According to r2SCAN with HSE06 band edges, the C_O defect in lithium orthogermanate (Li4GeO4) (space group Cmcm) (site 8g at 0.2 0.54 0.25) (remark: further charges may be stable) has a zero-phonon line (ZPL) for electron capture at q = +2 of 3.73 eV, a reorganization energy for electron capture by the q = +2 defect of 1.31 eV, an avg. phonon energy (e⁻ capture at q = +2) of 95 meV, a S (Huang–Rhys, lower bound) for e⁻ capture at q = +2 of 13.8, a classical energy barrier to non-radiative electron capture by the defect in charge state +2 of 1.11 eV and an emission peak energy for radiative electron capture in charge state +2 of 2.41 eV. According to r2SCAN+rVV10, the (011) surface of V2P4S13 (space group P-1) (ending in 2 S over 2 S and S) has a surface energy per unit area of 0.26 J/m2. According to r2SCAN meta-GGA, the (101) surface of MnPd5S (space group P4/mmm) (ending in Pd over Pd and MnS) has a work function Φ of 4.47 eV. At the r2SCAN meta-GGA level, a (100) slab of Ti8PdZn3 intermetallic (space group P4/mmm) (half a plane of Ti4Zn2 termination above Ti4PdZn) shows a mean in-plane tensile surface stress of 3.2 N/m. According to r2SCAN meta-GGA, tricalcium dinitride (Ca3N2) (space group Ia-3) has a formation energy relative to the convex hull of 0.0 meV per atom, an atomization energy per atom of 4.12 eV per atom and a density ρ of 2.66 g/cm³. As measured, it has a density of 2.63 g/cm³ (cubic, X-ray). At the r2SCAN with HSE06 band edges level, the Ni_Nb defect in As1 Nb1 O5 (space group P4/n) (remark: further charges may be stable) shows a full width at half maximum of the emission band at 300 K for hole capture at charge -3 of 0.54 eV. According to r2SCAN meta-GGA, the In1 P1 S1 Zn1 (11-20) surface (space group R3m) (In1 P1 S1 Zn1 termination above In1 P1 S1 Zn1, from the bulk band edges) has an ionization potential (IP) of 5.42 eV. According to r2SCAN meta-GGA, a (01-12) slab of Hf2ZrN2 (hafnium zirconium nitride) (space group R-3m) (Hf termination above N) has an outward shift δz of outer Hf atoms with respect to mid-slab of -0.15 Å. At the r2SCAN with HSE06 band edges level, Cl on Se's site in Cu3PSe4 (space group I-42m) (in the growth that favours it most) shows an energy of formation for net charge -1 with the electron chemical potential at the VBM of 1.38 eV. According to r2SCAN meta-GGA, P at infinite dilution in WCo3 intermetallic (space group P-6m2) (remark: it replaces W; Another defect let the crystal relax to a form that is 4 meV per atom lower, so the crystal may be unstable, though in a metal so small a gain may come from the sampling of k-points; with a chemical potential of 0.0 eV for the replaced atom) has a solution energy relative to the elemental solute of -2.76 eV. According to r2SCAN with HSE06 band edges, the N_O defect in Ca2Hf7O16 (calcium hafnium oxide) (space group R-3) (site 6c at 0 0 0.43) has a (2+/3+) defect level above the top of the valence band of 0.97 eV, a (2+/3+) defect level below the bottom of the conduction band of 5.01 eV, a (+/2+) defect level above the top of the valence band of 1.74 eV, a (+/2+) defect level below the bottom of the conduction band of 4.24 eV, a (−/+) defect level above the top of the valence band of 1.92 eV and a (−/+) defect level below the bottom of the conduction band of 4.06 eV. According to r2SCAN+U+rVV10, VOCl (space group Pmmn) has an exfoliation energy of 14.7 meV Å⁻², an E_exfol/atom of 31 meV per atom, a single-layer ionization energy (IE) of 6.67 eV and an E_vac − E_CBM (monolayer) of 5.07 eV. According to r2SCAN+rVV10 with HSE06 band edges, the Al_Ti defect in titanium(IV) sulfide (TiS2) (space group R-3m) has a (−/0) defect level above the top of the valence band of 0.00 eV and a (−/0) defect level below the bottom of the conduction band of 0.65 eV. According to r2SCAN+rVV10 with HSE06 band edges, the V_In defect in indium(II) telluride (InTe) (space group R3m) (site 3a at 0 0 0.1) (remark: further charges may be stable) has a number of unpaired electrons (q = -1) of 0.00 and a number of unpaired electrons (q = -2) of 1. According to r2SCAN+U, a (001) slab of manganese(II) metasilicate (MnSiO3) (space group Pbcn) (O termination above SiO, from the bulk band edges) has an ionization potential (IP) of 6.31 eV. According to r2SCAN meta-GGA, the gamma-tellurium(IV) oxide (010) surface (Te termination above O, from the bulk band edges) has an ionization potential (IP) of 5.92 eV.